Simulation summary

4H-silicon carbide, In on the Si site, on the 2b site with 4 C neighbours at a mean 1.89 Å, in the growth that favours it most, with chemical potentials relative to the elements of 0 eV for In and -0.59 eV for Si
functional: r²SCAN with HSE06 band edges
remark: a lower state may be missing; not checked against measurements
E_form at the VBM (q = -1): 4.71 eV
defect formation energy E^f for a mid-gap Fermi level: 3.14 eV

low-density a-InGaZnO4 model with ρ = 4.75 g·cm⁻³, Zn atom (bonded to 3 O; to 4 O without the defect; 2.26 Å from the defect) at an O vacancy (charge 0; the missing O was bonded to 1 In and 3 Zn; nearest metals Zn at 1.6 Å, In at 1.6 Å, Zn at 2.3 Å, Zn at 3.0 Å and Zn at 3.1 Å)
functional: r2SCAN
remark: not checked against measurements; a learned potential made the glass; includes a lasting rearrangement of the glass; with the core hole its sign may differ
Zn 1s binding energy shift in the initial-state approximation, relative to the Zn mean in the pristine film: 1.05 eV
initial-state Zn 1s core-level binding energy shift relative to the same atom in the defect-free structure: 0.83 eV